We ran GGA-PBEsol on Pt substituting for Sn in Ag2ZnSnS4 in I-42m (1 in 4) (remark: doubtful) and found that its net spin moment of the cell is 0.355 μB and its largest spin moment on one atom is 0.041 μB.

We ran r²SCAN+rVV10 on the (001) surface of ScIrO₄ in P2₁/c, monoclinic (d_slab = 7.0 Å) and found that its electron affinity is 5.77 eV.

When the (100) surface of BaCuAlSi₂ in I4̄m2, tetragonal (d_slab = 4.3 Å) is calculated with r²SCAN+rVV10, the density of states within about 0.2 eV of the Fermi level is 0.479 states/eV per atom.

We ran GGA-PBEsol on a (010) slab of PtPd₄Bi (thickness t ≈ 8 Å (ordered-cell indices), Ni substitution at the outermost Pd sites) and found that its mean distance to the nearest neighbour is 2.543 Å, its height between the outermost atoms is 6.261 Å and its distance from a replaced site to the nearest atom of the rest of the film is 2.519 Å.

When the (112̄0) surface of CsCrSe₂ in R3̄m, rhombohedral (d_slab = 9.6 Å) is calculated with HISS, the largest spin moment on one atom is 3.326 μB.

We ran r²SCAN on a neutral fluorine monovacancy in Fr₂KAgF₆ in Fm3̄m, cubic (periodic cell with 30 atoms) and found that its density of states within about 0.4 eV of the Fermi level is 0.430 states/eV per atom.

When Pb substituting for Sb (site 2 of 2) in Ba3Sb2O in Pbam (1 in 16) is calculated with r²SCAN (remark: doubtful), the substitution energy is 1.31 eV.

We ran GGA-PBEsol on chromium on the manganese site in spinel manganese dioxide (substitution level 1/8) (remark: not the ground state) and found that its net spin moment of the cell is 22.92 μB and its largest spin moment on one atom is 2.596 μB.

When the (112̄0) surface of CdZn₃Se₂Te₂ in P3m1, trigonal (d_slab = 4.2 Å) is calculated with DFT-LDA, the calculated band gap is 2.60 eV.

When tungsten on the iridium site in A15 Cr₃Ir (substitution level 1/8) is calculated with r²SCAN-L, the density of states within about 0.4 eV of the Fermi level is 1.338 states/eV per atom.

When MnFe₄PtNi₂ in Cm, monoclinic is calculated with PET-OMat-S (machine-learned potential), the shear modulus (Hill average) is 52.38 GPa, the Young's modulus (Hill average) is 142.3 GPa, the Poisson's ratio (Hill average) is 0.358, the longitudinal speed of sound in a polycrystal is 4.906 km/s, the transverse speed of sound in a polycrystal is 2.308 km/s and the elastic Debye temperature is 333.5 K.

We ran r²SCAN on the (101̄0) surface of TaNbW₄ in P3̄m1, trigonal (d_slab = 11.7 Å) and found that its mean distance to the nearest neighbour is 2.650 Å, its distance between the film's outermost nuclei is 10.08 Å and its shortest distance between two atoms is 2.530 Å.